DFT results

PBEsol on HSE06 geometries gives an O vacancy with 2 N in place of 2 O beside it (charge +5; spin moment 1 μB; 4.0 Å into the amorphous InGaZnO4 from the interface; nearest its centre are N at 1.0 Å, N at 1.0 Å and O at 2.6 Å) in a stack of model 2 of an amorphous SiO₂ film on amorphous InGaZnO₄ (remark: atoms' shifts narrowly missed their lab check; one small model of the interface; includes a wider rearrangement of the stack; an unsure alignment; atoms move off their sites; the defect has rebonded away from its first site) an initial-state O 1s binding-energy shift caused by the defect (one atom 3.9 Å from the defect's centre) of 0.35 eV, an initial-state O 1s binding-energy shift caused by the defect (mean over 2 atoms 4.0 Å from the defect's centre) of 0.68 eV, an initial-state Ga 2p binding-energy shift caused by the defect (one atom 4.0 Å from the defect's centre) of 0.74 eV, an initial-state Ga 2p binding-energy shift caused by the defect (one atom 4.1 Å from the defect's centre) of 0.92 eV, an initial-state O 1s binding-energy shift caused by the defect (one atom 4.2 Å from the defect's centre) of 1.40 eV and an initial-state Zn 2p binding-energy shift caused by the defect (one atom 4.5 Å from the defect's centre) of 1.13 eV.